First-principles data

- Li4MnTaO6 in C2, no. 5: r2SCAN+U shifted to the HSE06 gap zero-frequency electronic refractive index 1.96, high-frequency dielectric constant 3.85, index of refraction n for 589 nm light 2.01, static electronic birefringence 0.160, birefringence Δn at 589 nm 0.179, Abbe value 24
- BaMnV2O8 in C2/m, no. 12: r2SCAN+U shifted to the HSE06 gap zero-frequency electronic refractive index 2.09, high-frequency dielectric constant 4.38, index of refraction n for 589 nm light 2.18, static electronic birefringence 0.050, birefringence Δn at 589 nm 0.046, Abbe value 17
- C8H8N8S2Zn in P-1: r2SCAN+rVV10 shifted to the HSE06 gap zero-frequency electronic refractive index 1.78, high-frequency dielectric constant 3.15, index of refraction n for 589 nm light 1.81, static electronic birefringence 0.164, birefringence Δn at 589 nm 0.186, Abbe value 29
- CsIn(HPO4)2 in P-1, no. 2: r2SCAN shifted to the HSE06 gap zero-frequency electronic refractive index 1.61, high-frequency dielectric constant 2.59, index of refraction n for 589 nm light 1.62, static electronic birefringence 0.020, birefringence Δn at 589 nm 0.020, Abbe value 74